First-principles data

With HSE06 + SOC, we obtain for positive charge carriers (holes) in SiO$_2$ (R$\bar{3}$) (remark: The holes are so heavy that they may hop rather than move in bands, which the calculation assumes) a maximum PF/τ at 300 K of 8.1 ×10¹⁰ W/(m K² s), a maximum PF/τ at 600 K of 9.4 ×10¹⁰ W/(m K² s) and a maximum PF/τ at 900 K of 11 ×10¹⁰ W/(m K² s).